Calculated properties

compound & symmetry & case & theory & result \\
\hline
Mo6RuGa & Pm-3 & - & r2SCAN meta-GGA & heat of formation -0.03 eV/atom \\
K₃SbS₃ (potassium thioantimonite) & P2₁3, No. 198 & V_S×, S-rich & r2SCAN meta-GGA & formation energy 2.46 eV \\
Hg₄CuAg₈Ge₃O₁₆ & P1, No. 1 & - & r2SCAN meta-GGA & crystallographic density Dx 7.96 g/cm^3; decomposition energy (negative if stable) 98 meV atom⁻¹; cohesive energy Ec 3.32 eV/atom; N(EF) 0.32 per eV per atom \\
MgCu₂SiSe₃S & Pmn2₁, No. 31 & - & r2SCAN+rVV10 & V/N 20.8 A^3/atom \\
AgCuZnSiTe4 & I-4 & - & r2SCAN meta-GGA & total magnetic moment per atom 0.00 μ_B/atom \\
ZnAuLaP₂ & P3m1, No. 156 & - & r2SCAN meta-GGA & crystallographic density Dx 7.38 g/cm^3; decomposition energy (negative if stable) 36 meV atom⁻¹; cohesive energy Ec 3.97 eV/atom \\
ZnC4N2H14Cl4 & P21/c & - & r2SCAN+D4 & rigidity modulus 8 GPa; Young's modulus of elasticity 22 GPa \\
Zn₁₈CdMg₁₇Se₁₈S₁₈ & P3m1, No. 156 & - & r2SCANh & calculated electronic band gap 3.15 eV \\
NiYB₄ & I4/mmm, No. 139 & (112) slab, no spin & r2SCAN+rVV10 & surface energy per unit area 2.61 J/m2 \\
cubic spinel zinc indate & - & - & r2SCANh & V/N 12.6 A^3/atom \\
pyrochlore gadolinium hafnate & - & - & PBEsol, at the ground state's structure & estimated depth of the Ce³⁺ 5d level below the conduction band edge -0.36 eV \\
TiGeO4 & Cmmm & - & HSE06 hybrid DFT & calculated electronic band gap 2.90 eV \\
Cu₇Y₂ & R3̄m, No. 166 & (0001) slab & r2SCAN meta-GGA & surface energy per unit area 1.35 J/m2 \\
ordered InAs₀.₂₅P₀.₇₅ & I4̄2m, No. 121 & - & G0W0 with spin-orbit coupling & calculated electronic band gap 1.12 eV \\
Nb4ZnGaC2 & P-6m2 & - & r2SCAN meta-GGA & rigidity modulus 105 GPa; Young's modulus of elasticity 263 GPa \\
InSbTe₂ & R3̄m, No. 166 & - & r2SCAN+rVV10 & crystallographic density Dx 6.52 g/cm^3; decomposition energy (negative if stable) 89 meV atom⁻¹; cohesive energy Ec 2.81 eV/atom; N(EF) 0.05 per eV per atom \\
Sn₃Fe₂Mn & Cmmm, No. 65 & (221) slab & r2SCAN meta-GGA & workfunction 4.24 eV \\
CdAg₂SiTeSe₃ & Cm, No. 8 & - & HSE06 hybrid DFT & calculated Eg^dir 1.26 eV \\
trirutile magnesium tantalate & - & (110) slab & HSE06, as a correction to r2SCAN & E_vac − EC (HSE06) 4.18 eV; ionisation energy calculated with HSE06 8.64 eV \\
TiTe₄ & P4/mcc, No. 124 & - & r2SCAN meta-GGA & total magnetic moment per atom 0.00 μ_B/atom \\
SrSb2F12 & P-4m2 & (001) surface & r2SCAN+D3 & ionisation energy I at the semilocal level 10.98 eV; EA (semi-local DFT) 4.92 eV \\
CrNa₂KO₄ & I4̄2m, No. 121 & - & r2SCAN+U & crystallographic density Dx 2.83 g/cm^3; decomposition energy (negative if stable) 2 meV atom⁻¹ \\
AlSbO₃ & R3m, No. 160 & - & HSE06 hybrid DFT & calculated Eg^dir 4.26 eV; calculated SOC-corrected band gap 4.23 eV \\
ordered Ba₀.₇₅Sr₀.₂₅Ag & Pm, No. 6 & V_Ba×, Ba-rich & r2SCAN meta-GGA & formation energy 1.67 eV \\